Simulation summary

## Sr2La3Ti2O10 [Pm]
r2SCAN+U results
ΔE_hull: 37 meV atom⁻¹
volumetric mass density: 5.98 g cm⁻³

## Ca3Ge3Mo2O12 [Ia-3d], at a temperature of 600 K
r2SCAN+U results
cubic anharmonic force as a percentage of the harmonic force at classical thermal displacements: 21
100 × τ_4ph⁻¹/τ_total⁻¹ for heat-carrying modes: 8
percentage of κ_lat carried by phonon coherences: 33

## B2CoMo2 [P4/mbm]
r2SCAN meta-GGA results
density of electronic states at εF: 0.45 per eV per atom

## Bi2O9W2 [Pbcn], Bi_W defect, in the growth limit that most favours this defect
r2SCAN with HSE06 band edges results
E_form at the VBM (q = +2): 3.17 eV
E_form at the VBM (q = 0): 4.21 eV
E_form at the VBM (q = -1): 4.91 eV